{"compound": "tetragonal Ba2IrPd3Sn4", "space_group": "P-4m2, no. 115", "method": "r²SCAN", "C11 [GPa]": 121, "C12 [GPa]": 46.0, "C13 [GPa]": 67.4, "C33 [GPa]": 99.1, "C66 [GPa]": 10.8}
{"compound": "monoclinic Cu2CdSnTeSe3", "space_group": "Cm, no. 8", "method": "r²SCAN+rVV10", "C44 [GPa]": 28.1, "C55 [GPa]": 29.6, "C66 [GPa]": 12.3, "C15 [GPa]": 0.1, "C25 [GPa]": 0.3, "C35 [GPa]": 0.3}
{"compound": "TaVAl", "space_group": "Amm2", "method": "r²SCAN", "C44 [GPa]": 109, "C55 [GPa]": 74.1, "C66 [GPa]": 89.5}
{"compound": "orthorhombic SmNiSi2", "space_group": "Cmcm, no. 63", "method": "r²SCAN", "C11 [GPa]": 196, "C12 [GPa]": 92.1, "C13 [GPa]": 66.9, "C22 [GPa]": 206, "C23 [GPa]": 98.9, "C33 [GPa]": 230}
{"compound": "monoclinic SrBiCuTe3", "space_group": "P21/m, no. 11", "method": "r²SCAN+rVV10", "C11 [GPa]": 48.1, "C12 [GPa]": 27.6, "C13 [GPa]": 29.0, "C22 [GPa]": 83.6, "C23 [GPa]": 17.6, "C33 [GPa]": 61.1}
{"compound": "orthorhombic Zr3AlC", "space_group": "Cmcm, no. 63", "method": "r²SCAN", "C11 [GPa]": 261, "C12 [GPa]": 85.4, "C13 [GPa]": 72.4, "C22 [GPa]": 206, "C23 [GPa]": 76.2, "C33 [GPa]": 274}
{"compound": "Ba2InTiS5", "space_group": "Cmc21", "method": "r²SCAN+rVV10", "C11 [GPa]": 102, "C12 [GPa]": 28.6, "C13 [GPa]": 37.4, "C22 [GPa]": 69.8, "C23 [GPa]": 32.1, "C33 [GPa]": 80.5}
{"compound": "tetragonal Ir3Pt", "space_group": "P4/mmm, no. 123", "method": "r²SCAN", "C11 [GPa]": 628, "C12 [GPa]": 175, "C13 [GPa]": 247, "C33 [GPa]": 526, "C44 [GPa]": 189, "C66 [GPa]": 161}
{"compound": "monoclinic In3GaBi", "space_group": "P21/m, no. 11", "method": "r²SCAN+rVV10", "C11 [GPa]": 47.3, "C12 [GPa]": 30.3, "C13 [GPa]": 36.8, "C22 [GPa]": 51.8, "C23 [GPa]": 33.5, "C33 [GPa]": 53.1}
{"compound": "monoclinic CuMg(SeO3)2", "space_group": "C2/m, no. 12", "method": "r²SCAN", "C11 [GPa]": 48.0, "C12 [GPa]": 43.0, "C13 [GPa]": 40.0, "C22 [GPa]": 232, "C23 [GPa]": 51.4, "C33 [GPa]": 113}
{"compound": "Li2MnO2", "space_group": "P-3m1", "method": "r²SCAN+U", "C11 [GPa]": 205, "C12 [GPa]": 78.0, "C13 [GPa]": 69.0, "C33 [GPa]": 199, "C44 [GPa]": 73.7, "C14 [GPa]": -24.9}
{"compound": "orthorhombic Zr3Mn4Ge4", "space_group": "Immm, no. 71", "method": "r²SCAN", "C11 [GPa]": 212, "C12 [GPa]": 81.3, "C13 [GPa]": 65.2, "C22 [GPa]": 158, "C23 [GPa]": 52.3, "C33 [GPa]": 238}
{"compound": "orthorhombic LiH2AsO4", "space_group": "Pna21, no. 33", "method": "r²SCAN", "C44 [GPa]": 19.9, "C55 [GPa]": 16.9, "C66 [GPa]": 19.6}
{"compound": "alpha-K2Hg3Sn2S8", "method": "r²SCAN+rVV10", "C11 [GPa]": 43.7, "C12 [GPa]": 16.2, "C13 [GPa]": 12.1, "C22 [GPa]": 38.3, "C23 [GPa]": 15.9, "C33 [GPa]": 26.2}
{"compound": "rhombohedral NiF3", "space_group": "R-3, no. 148", "method": "r²SCAN+U", "C11 [GPa]": 101, "C12 [GPa]": 5.0, "C13 [GPa]": 49.7, "C33 [GPa]": 141, "C44 [GPa]": 68.1, "C14 [GPa]": -27.0}
{"compound": "monoclinic Ag5BiO4", "space_group": "P21/c, no. 14", "method": "r²SCAN", "C44 [GPa]": 14.5, "C55 [GPa]": 14.0, "C66 [GPa]": 19.2, "C15 [GPa]": -1.8, "C25 [GPa]": 4.0, "C35 [GPa]": 4.6}
{"compound": "Tl2UTe2O8", "space_group": "P-1", "method": "r²SCAN", "C24 [GPa]": -1.4, "C25 [GPa]": 2.7, "C26 [GPa]": 11.6, "C34 [GPa]": -3.5, "C35 [GPa]": 18.5, "C36 [GPa]": 4.7}
{"compound": "Cu3NbTe2S2", "space_group": "Cmm2", "method": "r²SCAN", "C44 [GPa]": 20.9, "C55 [GPa]": 19.4, "C66 [GPa]": 30.6}
{"compound": "triclinic Hg2ReO5", "space_group": "P-1, no. 2", "method": "r²SCAN+rVV10", "C45 [GPa]": 3.9, "C46 [GPa]": -1.7, "C56 [GPa]": -1.7}
{"compound": "monoclinic Tm2Co3Si5", "space_group": "C2/c, no. 15", "method": "r²SCAN", "C46 [GPa]": -6.5}
{"compound": "hexagonal ErZnGa", "space_group": "P63/mmc, no. 194", "method": "r²SCAN", "C11 [GPa]": 192, "C12 [GPa]": 45.6, "C13 [GPa]": 50.2, "C33 [GPa]": 109, "C44 [GPa]": 72.7}
{"compound": "orthorhombic La2GeN", "space_group": "Cmcm, no. 63", "method": "r²SCAN", "C11 [GPa]": 115, "C12 [GPa]": 71.3, "C13 [GPa]": 27.6, "C22 [GPa]": 182, "C23 [GPa]": 51.7, "C33 [GPa]": 129}
{"compound": "tetragonal Ba2YFe3O8", "space_group": "P4/mmm, no. 123", "method": "r²SCAN+U", "C11 [GPa]": 254, "C12 [GPa]": 157, "C13 [GPa]": 83.7, "C33 [GPa]": 186, "C44 [GPa]": 69.6, "C66 [GPa]": 135}
{"compound": "triclinic Ca6Mg5Al2Si11O36", "space_group": "P1, no. 1", "method": "r²SCAN", "C44 [GPa]": 73.6, "C55 [GPa]": 72.9, "C66 [GPa]": 65.1, "C14 [GPa]": -7.0, "C15 [GPa]": -16.8, "C16 [GPa]": 5.3}